Computed values

r2SCAN gives a pair made of Ti at the Hf position and an O monovacancy in monoclinic HfO$_{2}$ in P2$_{1}$/c, #14 (q = +2, 3-fold coordinated O site, host O–Hf bond lengths 2.04–2.14 Å) a Q_O (Bader, single atom at r = 1.9 Å from the defect centre) of -1.27 e, a Q_O (Bader, single atom at r = 2.0 Å from the defect centre) of -1.23 e, a Q_O (Bader, single atom at r = 2.2 Å from the defect centre) of -1.31 e, a Q_O (Bader, single atom at r = 2.3 Å from the defect centre) of -1.33 e, a Q_Hf (Bader, single atom at r = 2.8 Å from the defect centre) of 2.62 e and an average partial charge from Bader analysis of 2 oxygen atoms 2.9 Å away from the defect center of -1.29 e. PBEsol predicts that YPt$_{2}$ in Fd$\bar{3}$m, #227 (cell and coordinates from the r²SCAN meta-GGA) has a mean Fermi velocity v$_{F}$ of 4.70 ×10⁵ m/s. LAK gives B2 MgHg (cell and coordinates from the r²SCAN meta-GGA) a mean Fermi velocity v$_{F}$ of 16.2 ×10⁵ m/s. ωB97X-D3(BJ) predicts that gaseous InH(NMe3) (name: hydrido(trimethylamine)indium) has an In Hirshfeld charge of 0.06 e, a net Hirshfeld charge on the single-atom hydrogen ligand of the central indium of -0.24 e and a Hirshfeld charge on the trimethylamine ligand of 0.18 e. r2SCAN gives a substitutional Al atom in diamond cubic Si in Fd$\bar{3}$m, #227 (charge state -1) a distance between Al and its 4 nearest Si neighbours of 2.41 Å and a stretching force constant between aluminum and each of its 4 nearest silicon atoms of 7.5 eV/Å². HSE06 gives Hf on Al's site in AlSb in F-43m (remark: spin-orbit coupling matters here, and is left out; less sure for a partly filled d or f shell; this method missed its lab check) a (+/0) thermodynamic transition level above the valence band edge of 1.06 eV, a (+/0) thermodynamic transition level below the conduction band edge of 0.69 eV, a (0/−) thermodynamic transition level above the valence band edge of 1.60 eV and a (0/−) thermodynamic transition level below the conduction band edge of 0.16 eV. rev-vdW-DF2 gives the reaction Co(tmeda)Cl2* → CoCl2* + tmeda* on Co/Si-terminated CoSi(100) (tmeda: tetramethylethylenediamine) (remark: this method missed its lab check; no saddle, and the path may rise further) a ΔE$_{max}$ of the proposed path vs. adsorbed reactant of 0.11 eV and an E$_{a}$,app along the proposed path (gas-phase reactant as reference) of -3.61 eV. RPBE//r2SCAN+rVV10 gives the etch reaction ZnF2(s) + TMEDA(g) → ZnF2(TMEDA)(g) (TMEDA = tetramethylethylenediamine) of bulk ZnF2 in P42/mnm (remark: only r2SCAN+rVV10 has a lab check's verdict) an overall reaction energy per atom removed of 0.19 eV. detailed balance with unit sticking on r2SCAN+rVV10//rev-vdW-DF2 predicts that I2 adspecies on the Si termination of NiSi$_{2}$(111) (remark: the same calculation in rev-vdW-DF2 missed its lab check on binding energies) has a log10(k$_{des}$/s⁻¹) at 200 °C of 5.8, a log10(k$_{des}$/s⁻¹) at 300 °C of 7.4 and a log10(k$_{des}$/s⁻¹) at 400 °C of 8.5. PBEsol predicts that a random distribution of interstitial carbon in WSi$_{2}$ in I4/mmm, #139 (12.2 defects per 100 lattice sites) (remark: the interstitials may not be on their most stable site; a cell changed shape, which a film might not allow) has a density of 9.29 g/cm³ and a volumetric strain with respect to the ideal crystal with an equal number of sites (error bar of at least 0.5 percentage points) of 9.1 %. HSE06 on r2SCAN geometries gives an O atom (bonded to 1 In and 2 Ga; 1.73 Å from the defect) at interstitial H (charge +1; as a hydroxyl; nearest metals Ga at 2.4 Å, Zn at 2.6 Å, Ga at 2.6 Å, In at 2.7 Å and In at 2.7 Å) in melt-quenched amorphous InGaZnO$_{4}$ (quench rate 270 K/ps) (remark: such values missed their lab check; a learned potential made the glass) a ¹⁷O quadrupole coupling constant (C_Q) of 4.10 MHz. RPBE//r2SCAN+rVV10 predicts that the etch step (*N)2SiF2 + Cl2(g) → (*N)SiClF2 + *NCl (Cl2 breaking the Si-N back bond; once the site has reacted with 1 HF; the site also has a dative bond to *NH2) on β-Si$_{3}$N$_{4}$(0001) with a NH$_{2}$ coverage of 6.0 nm⁻² and a NH coverage of 6.0 nm⁻² (A = 1.50 nm² per surface cell) (remark: not checked against measurements) has a reactant adsorption energy before reaction (negative means binding) of 0.07 eV and a reaction energy with the separated reactants as the zero of energy of 2.02 eV. rev-vdW-DF2 gives an ordered monolayer of the carboxylic acid C9H18O2 (R-COOH → RCOO* + ½ H2, R = octyl) on clean Ru(0001) single-crystal surface (1-molecule cell, 3.97 molecules/nm²) (remark: not checked against measurements) an energy change per molecule on reaction of the gas with the uncoated surface (negative if energy is released) of -1.90 eV, an area-normalized reaction energy with respect to the uncoated substrate and the vapor (negative values favorable) of -7.6 eV/nm² and a bare-surface work function Φ$_{0}$ of 5.35 eV. r2SCAN-D4//PBE0-D3(BJ) predicts that the gas-phase reaction B(OMe)3 + HF → BF(OMe)2 + MeOH (remark: not checked against measurements) has a reaction enthalpy at 298 K of -14.3 kJ/mol. rev-vdW-DF2//r2SCAN+rVV10 predicts that MoCl5 adsorbed on a full inhibitor layer of butanoic acid (bound by nPrCOOH → C4H7O* + O* + ½ H2; 4.0 per nm²), less one molecule per cell, on clean (110) facet of W (slab cell with a surface area of 1.48 nm²) (remark: not checked against measurements) has a molecular adsorption energy (negative if bound) of -2.73 eV. HSE06 gives a regular Hf-O bond near the interface of monoclinic HfO2(001) on amorphous SiO2 (0.3 Å into the monoclinic HfO2 from interface 1, total charge 0, reaction: Hf-O + HF → Hf-F + H-O) (remark: one path at one site in one model; the bonds that change differ from those named; not checked against measurements) an energy of the initial state with respect to the neutral site plus free HF of -0.19 eV, a TS energy referenced to the separated reactants, neutral site and gas-phase HF of 0.14 eV and an E$_{FS}$ relative to neutral site + HF(g) of -0.26 eV. r2SCAN-D4/SMD//B3LYP-D4 gives the aqueous reaction H2O + H4O6Si4 (SMILES O1[SiH]2O[SiH]3O[SiH]1O[SiH](O2)O3) → H6O7Si4 (SMILES O[SiH]1O[SiH]2O[SiH](O)O[SiH](O1)O2) (1 M in pure H2O, no dissociation, no explicit solvent waters) (remark: checked against only a few measurements) a free energy of reaction ΔG$_{r}$ (T = 25 °C) of -60.0 kJ/mol. harmonic transition-state theory on optB88-vdW//rev-vdW-DF2 gives splitting of chemisorbed CH$_{4}$ into adsorbed CH$_{3}$ and a hydrogen adatom on Si-terminated CoSi$_{2}$(111) (remark: the same calculation in rev-vdW-DF2 missed its lab check on barriers; the barrier may be too low, as DFT didn't follow the whole path) a base-10 logarithm of the forward reaction rate constant in s⁻¹ at 200 °C of -4.3, a base-10 logarithm of the forward reaction rate constant in s⁻¹ at 300 °C of -2.0, a base-10 logarithm of the forward reaction rate constant in s⁻¹ at 400 °C of -0.3, a log₁₀(k_−1/s⁻¹), reverse step, per site with θ = 1 for each reacting adsorbate, T = 300 °C of 0.2 and a log10 γ at 300 °C, γ = reaction probability per gas-surface collision of -12.7. ωB97M-V/SMD//B3LYP-D4 gives the aqueous reaction in which H$_{2}$O$_{2}$ oxidizes GeF$_{3}$-H at its Ge–H bond (1 M etchant, +3 explicit H2O, multi-step oxidation) (remark: this method missed its lab check; in ωB97M-V/SMD it lies below a neighboring minimum, so is no barrier from that side) a relative Gibbs energy of TS2 (hydrogen transfer, 25 °C, separated reactants as zero) of 33.7 kJ/mol. a mean-field microkinetic model on r2SCAN+rVV10//rev-vdW-DF2 (worse than guessing on published processes) predicts that thermal ALD of Mo on Mo(111) from Mo((CH3)3CN)2(N(CH3)2)2, then O2, then H2 (doses: 10 Pa for 2 s then 100 Pa for 10 s then 100 Pa for 10 s, with 5 s purges) (remark: this model missed its lab check; the model has no sink for the precursor's carbon, so any that stays limits growth; saturation is unsure, as dense layers rebuild the surface; no growth of Mo, with solid MoO2 favoured; that may be false, as this functional puts deposition too far uphill) has a net Mo gain per ALD cycle at a substrate temperature of 100 °C of 0.00 atoms/nm², a net Mo gain per ALD cycle at a substrate temperature of 200 °C of 0.00 atoms/nm², a net Mo gain per ALD cycle at a substrate temperature of 300 °C of 0.00 atoms/nm² and a net Mo gain per ALD cycle at a substrate temperature of 400 °C of 0.00 atoms/nm². r2SCAN + T-matrix and Boltzmann transport gives N at the O position in baddeleyite (ZrO$_{2}$) (O site with CN = 3, q = -1, defect conc. 1E20/cm3, excl. free-carrier scattering, a axis shortest and c longest) (remark: this method missed its lab check on dopants that give free carriers; the defect's scattering is probably a little low; the host's anharmonic force constants fit less well than usual) a κ$_{ph}$ (∥ a, 300 K) of 10.4 W/(m K), a phonon thermal conductivity in the b direction at 300 K of 12.1 W/(m K) and a lattice thermal conductivity κ$_{L}$ along c* at 300 K of 9.19 W/(m K). r2SCAN+rVV10 gives bulk cubic perovskite LaNiO3 (stress-free) (remark: not checked against measurements) a lattice constant a of 3.795 Å. HSE06 on r2SCAN geometries predicts that an O atom (bonded to 2 In and 1 Zn; 2.83 Å from the defect) at an O vacancy holding one H (charge +1; as H on metal; the missing O was bonded to 2 In and 1 Zn; nearest metals Zn at 1.8 Å, In at 2.0 Å, In at 2.3 Å, In at 3.3 Å and Zn at 3.5 Å) in amorphous In-Ga-Zn-O (In:Ga:Zn = 2:1:3) (remark: such values missed their lab check; a learned potential made the glass) has a ¹⁷O quadrupole coupling constant (C_Q) of 5.63 MHz. PBE0-D3(BJ)//ωB97X-D3(BJ) predicts that the gas-phase dissociative ionization e⁻ + Zn(tBu) → Zn + tBu⁺ + 2 e⁻ (remark: not checked against measurements) has a thermochemical threshold at 0 K of 6.97 eV.